First-principles data

HSE06 on r²SCAN+rVV10 geometries gives Mg-substituted wurtzite ZnO (66.7% cation-site substitution) ((0001) layer under equibiaxial strain of +2%, one Mg₃₂Zn₁₆O₄₈ special quasi-random cell, domain-wall-free polarity inversion through the h-BN-like layered structure) (remark: not checked against measurements) a switching barrier of 62.5 meV per formula unit.

PBEsol predicts that wurtzite AlN with Gd on 33.3% of the cation sites ((0001) film at +2% biaxial strain, one quasi-random Al32Gd16N48 cell, lowest unconstrained path found for polarization reversal in 48 formula units) (remark: not checked against measurements) has a switching barrier of 33.5 meV per formula unit.